Computed values

## 2H-MoS2 (space group P63/mmc), C on S's site, 2H polytype, at the measured lattice, charge 0, C3v symmetry
DFT-HSE06 results
average C–Mo bond length over 3 bonds to the defect C: 2.010 Å